* amorphous InGaZnO_x (In/Ga/Zn molar ratio 1/3/2), In atom (bonded to 5 O and 1 H; to 6 O without the defect; 2.03 Å from the defect) at an O vacancy holding one H (charge +1; as H on metal; the missing O was bonded to 2 In, 1 Ga and 1 Zn; nearest metals In at 2.0 Å, Zn at 2.1 Å, In at 2.4 Å, Ga at 3.0 Å and Ga at 3.3 Å): HSE06 on r2SCAN geometries (remark: such values missed their lab check, which had only other elements; a learned potential made the glass) indium-115 quadrupolar coupling C_Q 158 MHz
* amorphous indium gallium oxide with an atomic In:Ga ratio of 2:1, In atom (bonded to 7 O at 2.06 to 2.52 Å), defect-free, melt-quenched sample 7: LAK on r2SCAN geometries (remark: such values missed their lab check, which had only other elements; a learned potential made the glass) indium-115 quadrupolar coupling C_Q -165 MHz
* amorphous indium zinc oxide with an atomic In:Zn ratio of 2:1, In atom (bonded to 5 O; 3.42 Å from the defect) at an O vacancy (charge +2; the missing O was bonded to 3 In; nearest metals In at 2.0 Å, In at 2.5 Å, In at 3.4 Å, In at 3.5 Å and In at 3.7 Å): LAK on r2SCAN geometries (remark: such values missed their lab check, which had only other elements; a learned potential made the glass) indium-115 quadrupolar coupling C_Q 140 MHz
* amorphous indium zinc oxide with an atomic In:Zn ratio of 1:3, In atom (bonded to 5 O; 2.69 Å from the defect) (the higher in coupling of 2 such) at interstitial H (charge +1; as a hydroxyl; nearest metals Zn at 2.4 Å, Zn at 2.5 Å, In at 2.6 Å, In at 2.7 Å and In at 2.7 Å): r2SCAN meta-GGA (remark: such values missed their lab check, which had only other elements; a learned potential made the glass) indium-115 quadrupolar coupling C_Q 184 MHz, electric field gradient asymmetry parameter 0.75
* amorphous InGaZnO_x (In/Ga/Zn molar ratio 4/1/1), In atom (bonded to 6 O at 2.14 to 2.26 Å), defect-free, melt-quenched sample 5: r2SCAN with semicore states (remark: such values missed their lab check, which had only other elements; a learned potential made the glass; the sign means little, as η is near 1) indium-115 quadrupolar coupling C_Q 144 MHz
* amorphous indium zinc oxide with an atomic In:Zn ratio of 5:1, In atom (bonded to 5 O and 1 H; to 6 O without the defect; 2.03 Å from the defect) at interstitial H (charge -1; as H on metal; nearest metals In at 1.9 Å, In at 2.0 Å, Zn at 2.7 Å, In at 2.9 Å and In at 3.5 Å): LAK on r2SCAN geometries (remark: such values missed their lab check, which had only other elements; a learned potential made the glass; usually not the lowest form at this charge; includes a lasting rearrangement of the glass) indium-115 quadrupolar coupling C_Q -95 MHz
* amorphous In-Ga oxide (In:Ga = 1:1), In atom (bonded to 5 O at 2.11 to 2.18 Å), defect-free, quenched sample 5: LAK on r2SCAN geometries (remark: such values missed their lab check, which had only other elements; a learned potential made the glass) indium-115 quadrupolar coupling C_Q 202 MHz
* amorphous InGaZnO_x (In/Ga/Zn molar ratio 3/2/1), In atom (bonded to 6 O; 3.51 Å from the defect) at an O vacancy holding one H (charge +1; as H on metal; the missing O was bonded to 1 In, 1 Ga and 2 Zn; nearest metals Ga at 1.9 Å, Zn at 2.3 Å, In at 2.5 Å, Zn at 2.6 Å and Ga at 3.2 Å): r2SCAN meta-GGA (remark: such values missed their lab check, which had only other elements; a learned potential made the glass; includes a lasting rearrangement of the glass) indium-115 quadrupolar coupling C_Q 106 MHz, electric field gradient asymmetry parameter 0.45
* amorphous InGaZnO_x (In/Ga/Zn molar ratio 2/1/2), In atom (bonded to 5 O; 3.96 Å from the defect) at an O vacancy (charge 0; the missing O was bonded to 1 Ga and 3 Zn; nearest metals Zn at 1.2 Å, Ga at 1.9 Å, Zn at 2.3 Å, Zn at 2.6 Å and Zn at 3.6 Å): HSE06 on r2SCAN geometries (remark: such values missed their lab check, which had only other elements; a learned potential made the glass) indium-115 quadrupolar coupling C_Q -309 MHz
* amorphous indium gallium oxide with an atomic In:Ga ratio of 1:2, In atom (bonded to 6 O; 3.53 Å from the defect) at interstitial H (charge -1; as H on metal; nearest metals Ga at 1.7 Å, Ga at 1.9 Å, In at 3.3 Å, Ga at 3.4 Å and Ga at 3.4 Å): r2SCAN meta-GGA (remark: such values missed their lab check, which had only other elements; a learned potential made the glass; usually not the lowest form at this charge) indium-115 quadrupolar coupling C_Q 162 MHz, electric field gradient asymmetry parameter 0.86
* amorphous InGaZnO_x (In/Ga/Zn molar ratio 1/1/2), In atom (bonded to 6 O at 2.10 to 2.29 Å), defect-free, melt-quenched sample 8: r2SCAN with semicore states (remark: such values missed their lab check, which had only other elements; a learned potential made the glass) indium-115 quadrupolar coupling C_Q -156 MHz
* amorphous indium zinc oxide with an atomic In:Zn ratio of 1:2, In atom (bonded to 4 O; to 5 O without the defect; 3.53 Å from the defect) at interstitial H (charge +1; as a hydroxyl; nearest metals Zn at 2.3 Å, In at 2.5 Å, In at 2.6 Å, In at 2.8 Å and In at 2.9 Å): HSE06 on r2SCAN geometries (remark: such values missed their lab check, which had only other elements; a learned potential made the glass) indium-115 quadrupolar coupling C_Q -163 MHz
* amorphous InGaZnO_x (In/Ga/Zn molar ratio 1/2/1), In atom (bonded to 6 O; 2.66 Å from the defect) at an O vacancy with two H 2.2 and 4.7 Å away (charge +2; as one H on metal and a hydroxyl; the missing O was bonded to 2 In, 1 Ga and 1 Zn; the metals nearest to the vacant site are Zn at 2.0 Å, Ga at 2.1 Å, In at 2.5 Å, In at 2.9 Å and Ga at 3.2 Å): HSE06 on r2SCAN geometries (remark: such values missed their lab check, which had only other elements; a learned potential made the glass) indium-115 quadrupolar coupling C_Q 171 MHz
* amorphous In-Ga-Zn oxide (In:Ga:Zn = 2:1:1), In atom (bonded to 4 O; to 5 O without the defect; 2.12 Å from the defect) at an O vacancy (charge 0; the missing O was bonded to 3 In and 1 Zn; nearest metals Zn at 1.5 Å, In at 2.1 Å, In at 2.1 Å, In at 2.6 Å and In at 3.5 Å): r2SCAN meta-GGA (remark: such values missed their lab check, which had only other elements; a learned potential made the glass; it may ionize in a larger cell) indium-115 quadrupolar coupling C_Q 240 MHz, electric field gradient asymmetry parameter 0.48
* amorphous InGaZnO_x (In/Ga/Zn molar ratio 2/3/1), In atom (neighbours O at 2.13, 2.14, 2.16, 2.19, 2.19 and 2.62 Å; nearest metal Ga at 3.04 Å; 1.94 Å from the defect) at an O vacancy (charge +2; the missing O was bonded to 1 In and 2 Ga; nearest metals In at 1.9 Å, Ga at 2.5 Å, Ga at 2.6 Å, Ga at 3.0 Å and Ga at 3.3 Å): r2SCAN meta-GGA (remark: such values missed their lab check, which had only other elements; a learned potential made the glass) indium-115 quadrupolar coupling C_Q 312 MHz, electric field gradient asymmetry parameter 0.25
* amorphous InGaZnO_x (In/Ga/Zn molar ratio 3/1/1), In atom (bonded to 5 O; 2.36 Å from the defect) at an O vacancy holding two H (charge +2; as one H on metal and a hydroxyl; the missing O was bonded to 3 In and 1 Zn; nearest metals In at 2.1 Å, In at 2.2 Å, Zn at 2.7 Å, In at 2.7 Å and Zn at 2.9 Å): r2SCAN meta-GGA (remark: such values missed their lab check, which had only other elements; a learned potential made the glass) indium-115 quadrupolar coupling C_Q -277 MHz, electric field gradient asymmetry parameter 0.40